Simulation summary

Task: estimate the r2SCAN+U result for LaNiO3 (Pnma).
Answer: La 5d projected DOS at the Fermi level (states/eV per La atom) 0.006, La 4f projected DOS at the Fermi level (states/eV per La atom) 0.004, Ni 3d projected DOS at the Fermi level (states/eV per Ni atom) 0.17 and O 2p projected DOS at the Fermi level (states/eV per O atom) 0.14